DFT results

Formula & Case & Method & Remark & ¹¹⁵In NMR quadrupolar coupling parameter C_Q [MHz] & Electric-field-gradient (EFG) asymmetry η \\
\hline
non-crystalline InGaZnO$_4$ formed by cooling at 270 kelvin per picosecond & In atom (bonded to 5 O at 2.03 to 2.20 Å) (the lower in coupling of 2 such), defect-free, quenched sample 3 & r²SCAN & such values missed their lab check, which had only other elements; a learned potential made the glass & -215 & 0.80 \\